{"formula": "La at the fcc Cu Σ5 (310)[001] symmetric tilt GB", "case": "ground-state solute position, one solute per 0.81 nm² of boundary", "xc": "r²SCAN", "d_min(La-Cu) at the La solute [Å]": 2.80, "Bader charge of the lanthanum solute [e]": 1.36, "V_Voronoi of the La solute [Å^3]": 16.7}